First-principles data

crystal  space group  method  shear elastic modulus [GPa]  Young's modulus of elasticity [GPa]  experiment
MoTc6N  R-3  r2SCAN  138  362  -
BiBa$_3$N  P6$_3$/mmc, hexagonal  r2SCAN  14  36  -
Sc$_2$BeS$_4$  Fd$\bar{3}$m, cubic  r2SCAN  48  122  -
LiScSi  Pnma  r2SCAN  49  118  -
orthorhombic-II zirconium dioxide  -  r2SCAN  99  261  ZrO2 (phase not stated): shear modulus 95 GPa (ceramic, 298 K, dense, CaO-stabilised), Young's modulus 205 GPa (298 K, typical structural ceramic)
ReCoN$_2$  P6$_3$/mmc, hexagonal  r2SCAN  85  230  -
pyrite-type nickel diphosphide  -  r2SCAN  119  285  -
NiWLi$_2$Cs$_4$As$_4$  I222, orthorhombic  r2SCAN+rVV10  17  42  -
Sc2Sb  P4/nmm  r2SCAN+rVV10  48  120  -
Si3C4  Pna21  r2SCAN  36  95  -
Zr5Pb3  P63/mcm  r2SCAN  44.7  117  -
ReBO$_4$  I4$_1$/amd, tetragonal  r2SCAN  94  253  -
Ta$_3$B$_2$  P4/mbm, tetragonal  r2SCAN  199  481  -
RuTi$_2$O$_6$  P4$_2$/mnm, tetragonal  r2SCAN  103  270  -
TiTa3CoOs3Sb4  R3m  r2SCAN  82  215  -
PrCuIn  P-62m  r2SCAN  30  79  -
Al$_2$CuNaTe$_4$  Pmn2$_1$, orthorhombic  r2SCAN+rVV10  13  35  -
CdMgSb$_4$  C222$_1$, orthorhombic  r2SCAN+rVV10  20  50  -
HgCu$_2$GeTeS$_3$  Cm, monoclinic  r2SCAN+rVV10  25  68  -
Mo$_2$CaO$_4$  Fd$\bar{3}$m, cubic  r2SCAN+U  25  72  -
LaGe  Cmcm  r2SCAN  41  102  -
ZnCaO$_2$  Pnma, orthorhombic  r2SCAN  63.6  160  -
Fe2Pd3  Cmcm  r2SCAN  43  120  -
KSbSeS  P1, triclinic  r2SCAN+rVV10  9.1  23.1  -